DFT results

gaseous GeEtCl, name: chloro(ethyl)germanium; ωB97M-V without VV10//ωB97X-D3(BJ) (remark: not checked against measurements); orientationally averaged static electronic polarizability 11.0 Å³
gaseous ReI, name: rhenium monoiodide; ωB97M-V without VV10//ωB97X-D3(BJ) (remark: not checked against measurements; a ground state's spin is unsure); orientationally averaged static electronic polarizability 13.0 Å³